| crystal | space group | system | functional | remark | result |
|---|---|---|---|---|---|
| interstitially incorporated H close to where the SiO2 film meets the Si(001) substrate in model 2 | - | 1.9 Å from interface 2 into the Si, q = +1: bonded to 2 Si, q = -1: bonded to 1 Si | HSE06 | one site in one model; shallow levels aren't counted | q(E_F = E_VBM), Si 1 e; stable charge state with the Fermi level at the conduction band minimum of Si -1 e |
| gaseous Ti(NEtMe)4 | - | name: tetrakis(ethylmethylamido)titanium | ωB97M-V without VV10//ωB97X-D3(BJ) | - | permanent electric dipole moment 0.11 D |
| HZO | No. 7 | C_O–F_O center, polar orthorhombic phase, Hf and Zr in alternate (001) planes, charge -1, on the O site with 2 Hf at 2.12 to 2.24 Å and 2 Zr at 2.15 to 2.26 Å and the O site with 2 Zr at 2.03 to 2.16 Å and 1 Hf at 2.13 Å, atom: C with 2 Zr at 2.10 to 2.15 Å, 2 Hf at 2.11 to 2.15 Å, 1 F at 2.59 Å and 2 O at 2.64 to 2.66 Å, part of the defect | r2SCAN ΔSCF | such values missed their lab check | C 1s core-level binding energy shift relative to substitutional C on the O site in charge state -2 0.25 eV; initial-state term of ΔE_B(C 1s) (reference: C on the O site, defect charge -2) 0.23 eV; final-state contribution to the C 1s core-level shift relative to C on the O site in charge state -2 0.02 eV |
| aqueous cleavage of the Si-O bond of Si(OSiH3)2(CH3)-OSiH3 (a cluster model of a low-k organosilicate) by water (helped by F⁻) | - | 3 additional explicit water molecules, 1 M etchant, associative mechanism | ωB97M-V/C-PCM//B3LYP-D4 | this method missed its lab check | effective activation Gibbs energy at 25 °C (maximum rise above the lowest preceding minimum, reactants included) 97.4 kJ mol⁻¹; log10 of the Eyring rate constant per bond (s⁻¹) at 25 °C and 1 M etchant -4.3 |
| gas-phase reaction WF4 → WF3 + F | - | - | a collision-limit estimate on PBE0-D3(BJ) with Lindemann falloff | not checked against measurements; the products need a change of spin | log k upper limit (base 10, k in s⁻¹) at 300 °C and 100 Pa N2 -27.9 |
| amorphous InGaZnO4 with a low mass density of 5.24 g cm⁻³ | - | O atom (bonded to 2 In and 1 Zn; to 3 In and 1 Zn without the defect; 3.07 Å from the defect) at an O vacancy (charge +2; the missing O was bonded to 1 In, 1 Ga and 1 Zn; nearest metals Zn at 2.2 Å, Ga at 3.0 Å, Zn at 3.4 Å, In at 3.4 Å and Zn at 3.4 Å) | LAK on r2SCAN geometries | such values missed their lab check; a learned potential made the glass; the structure isn't a minimum in HSE06; includes a lasting rearrangement of the glass | ¹⁷O quadrupolar coupling constant C_Q 4.55 MHz |
| gas-phase dissociative ionization e⁻ + SnMe3(OSiMe3) → SnMe3 + OSiMe3⁺ (rearranged) + 2 e⁻ | - | - | PBE0-D3(BJ)//ωB97X-D3(BJ) | not checked against measurements | thermochemical reaction threshold ΔE(0 K) 10.21 eV |
| amorphous SiO2 with 4.1 OH per nm², carrying the product of O-H* + RuCp2 → O-Ru(C5H5)* + CpH | - | reaction Ru(C5H5)* + H2 → RuH* + CpH, slab cell with a surface area of 1.45 nm² | r2SCAN+rVV10 | not checked against measurements; one patch of a glass that a learned potential made; the precursor's own reaction is doubtful; the slab has a lower form | energy change of reaction from isolated reactants to adsorbed products 0.01 eV; net reaction energy with reactants and products at infinite separation 4.00 eV; overall reaction energy, separated reactants to separated products (annealed surface) 2.60 eV; reaction energy for desorption of the gaseous product 4.00 eV |
| dissociation of adsorbed Ta(CH3OH)(CH3O)N to adsorbed Ta(CH3O)N and CH3OH on N-terminated ε-TaN(10-11) | - | - | r2SCAN+rVV10//rev-vdW-DF2 | the same calculation in rev-vdW-DF2 missed its lab check; the barrier may be far too high, as the path may not begin at the reactant's lowest pose | forward activation barrier from the adsorbed reactant 0.79 eV |
| S diffusion in bulk fcc Ag | - | - | r²SCAN | this method missed its lab check | diffusion barrier of the S_AgV_Ag pair 0.53 eV; migration barrier of the S interstitial or interstitialcy 0.47 eV |
| gaseous Ru(CO)3(NCMe) | - | name: (acetonitrile)tricarbonylruthenium | ωB97M-V//ωB97X-D3(BJ) | - | Ru 4d character of the orbital vacated on vertical ionization 77 %; Ru 5s character of the orbital vacated on vertical ionization 9 %; C 2p character of the orbital vacated on vertical ionization 6 %; O 2p character of the orbital vacated on vertical ionization 6 %; hole-orbital RMS radius (vertical ionisation) 1.4 Å |
| Si(001)-2×1 without spectator adsorbates | - | band of the bend of GeH bonded to three Si (2 modes per cell) at the reacting site before the step Cl* + H* → HCl(g) (at the two atoms of one dimer (Si-Cl and Ge-H)), A_cell = 2.4 nm² | r2SCAN+rVV10 | - | lowest harmonic frequency in the band 556 cm-1; harmonic wavenumber of the highest mode in the band 563 cm-1 |